Computed values

compound, space group, case, functional, remark, result
orthorhombic AlB₇N₈, "Pmm2, orthorhombic", at a pressure of 1 GPa, DFT-LDA, -, hole mass (harmonic mean over directions) 1.221 m_e
beta-K₂Hg₃Ge₂S₈, -, -, GGA-PBEsol, -, hole mass (harmonic mean over directions) 0.813 m_e
tetragonal Pb₃Zr₂O₇, "I4/mmm, tetragonal", at a pressure of 3 GPa, GGA-PBEsol, -, hole mass (harmonic mean over directions) 0.512 m_e
Mg4PCl5, P-62m, -, WC, -, hole mass (harmonic mean over directions) 3.118 m_e
orthorhombic ordered Hf₀.₇₅Zr₀.₂₅O₂, "Amm2, orthorhombic", -, SCAN, doubtful, hole mass (harmonic mean over directions) 1.252 m_e
rhombohedral Sc₂H₃Br₃, "R32, rhombohedral", -, r2SCAN+D3(BJ), -, hole mass (harmonic mean over directions) 0.524 m_e
beta-LaSc₃B₄O₁₂, "R32, rhombohedral", -1% strain applied along the [11̄00] axis, GGA-PBEsol, -, "hole mass (harmonic mean over directions) 1.621 m_e; energy relative to the unstrained cell 0.398 meV/atom; uniaxial stress, positive in tension -1.137 GPa"
rhombohedral ordered AlP₀.₆As₀.₄, "R3m, rhombohedral", -, GGA-PBE, -, hole mass (harmonic mean over directions) 0.344 m_e; shear modulus (Hill average) 43.98 GPa; Young's modulus (Hill average) 110.6 GPa; elastic constant C11 142.9 GPa; elastic constant C12 47.11 GPa
NiPSe3, R3, "+1.5% biaxial strain in the (0001) plane, other dimensions held", rev-vdW-DF2, doubtful: the gap is so narrow that the bands may be inverted, hole mass (harmonic mean over directions) 0.875 m_e
monoclinic ordered MgGe₀.₅Sn₀.₅O₃, "Cc, monoclinic", -, GGA-PBE, -, hole mass (harmonic mean over directions) 5.054 m_e
LiNbO3-type ZnGeO3, R3c, +2% biaxial strain in the (10-10) plane, GGA-PBEsol, -, "hole mass (harmonic mean over directions) 2.260 m_e; energy relative to the unstrained cell 7.534 meV/atom; mean in-plane stress, positive in tension 6.811 GPa"
tetragonal CaPbTi₂O₆, "P4mm, tetragonal", -, r2SCAN meta-GGA, -, hole mass (harmonic mean over directions) 0.543 m_e
ZrSn3S8, R-3m, -2% uniaxial strain along [0001], GGA-PBE, doubtful, hole mass (harmonic mean over directions) 0.494 m_e
tetragonal YNbO₄, "P4̄m2, tetragonal", at a pressure of 4 GPa, GGA-PBE, -, hole mass (harmonic mean over directions) 1.488 m_e
cubic LaPbAlTiO₆, "F4̄3m, cubic", -, r2SCAN meta-GGA, -, hole mass (harmonic mean over directions) 0.931 m_e
monoclinic ordered Si₀.₅Ge₀.₅, "C2/m, monoclinic", -0.75% (100) biaxial strain, GGA-PBE, -, "hole mass (harmonic mean over directions) 0.135 m_e; energy relative to the unstrained cell 1.421 meV/atom; mean in-plane stress, positive in tension -1.346 GPa"